DFT results

PBEsol+DMFT predicts that Co2 Fe2 Ga1 (space group R-3m, rhombohedral) has a largest long-lived d-shell local moment in the paramagnetic state of 2.133 Bohr magnetons and a max. d-shell μ$_{inst}$ of 2.502 Bohr magnetons. PBEsol+DMFT gives 1T-NbSe$_2$ (+2.4% uniaxial strain along [1-100]) a largest long-lived d-shell local moment in the paramagnetic state of 0.184 Bohr magnetons, a max. d-shell μ$_{inst}$ of 1.708 Bohr magnetons and a quasiparticle mass enhancement 1/Z of 1.134. PBEsol+DMFT gives Cu2MnHfS4 (space group I-42m) (+2% biaxial strain in the (010) plane) a largest long-lived d-shell local moment in the paramagnetic state of 4.771 Bohr magnetons and a max. d-shell μ$_{inst}$ of 4.796 Bohr magnetons. PBEsol+DMFT predicts that Au1 Se2 V1 (space group R-3m, rhombohedral) (at 15 GPa) has a largest long-lived d-shell local moment in the paramagnetic state of 0.274 Bohr magnetons, a max. d-shell μ$_{inst}$ of 1.884 Bohr magnetons and a quasiparticle mass enhancement 1/Z of 1.301. PBEsol+DMFT predicts that Co4 Fe1 Ga3 (space group Pmmm, orthorhombic) has a largest long-lived d-shell local moment in the paramagnetic state of 2.571 Bohr magnetons and a max. d-shell μ$_{inst}$ of 2.774 Bohr magnetons. PBEsol+DMFT predicts that Co7 Fe1 Sn1 Ta3 (space group R3m, rhombohedral) (at 3 GPa) has a largest long-lived d-shell local moment in the paramagnetic state of 0.880 Bohr magnetons, a max. d-shell μ$_{inst}$ of 1.944 Bohr magnetons and a quasiparticle mass enhancement 1/Z of 1.543. PBEsol+DMFT predicts that W2V2S5Te3 (space group P3m1) (on the lattice of W2Mo2S5Te3) has a largest long-lived d-shell local moment in the paramagnetic state of 0.675 Bohr magnetons, a max. d-shell μ$_{inst}$ of 1.928 Bohr magnetons and a quasiparticle mass enhancement 1/Z of 1.602. PBEsol+DMFT gives F6 In1 Mn1 (space group R-3m, rhombohedral) a largest long-lived d-shell local moment in the paramagnetic state of 2.935 Bohr magnetons and a max. d-shell μ$_{inst}$ of 3.056 Bohr magnetons. PBEsol+DMFT predicts that Ba1 Mn1 P1 (space group P4/nmm, tetragonal) has a largest long-lived d-shell local moment in the paramagnetic state of 1.629 Bohr magnetons, a max. d-shell μ$_{inst}$ of 2.444 Bohr magnetons and a quasiparticle mass enhancement 1/Z of 3.226. PBEsol+DMFT predicts that Ag1 Cu1 Ni12 Zn2 (space group Cmmm, orthorhombic) (-2.25% biaxial strain in the (001) plane, other dimensions held) has a largest long-lived d-shell local moment in the paramagnetic state of 0.242 Bohr magnetons, a max. d-shell μ$_{inst}$ of 1.010 Bohr magnetons and a quasiparticle mass enhancement 1/Z of 2.013. PBEsol+DMFT predicts that V4 W1 (space group I4/m, tetragonal) has a largest long-lived d-shell local moment in the paramagnetic state of 0.264 Bohr magnetons, a max. d-shell μ$_{inst}$ of 1.885 Bohr magnetons and a quasiparticle mass enhancement 1/Z of 1.275. PBEsol+DMFT predicts that Ni2 S1 Se1 (space group P-4m2, tetragonal) has a largest long-lived d-shell local moment in the paramagnetic state of 0.225 Bohr magnetons, a max. d-shell μ$_{inst}$ of 1.014 Bohr magnetons and a quasiparticle mass enhancement 1/Z of 1.689.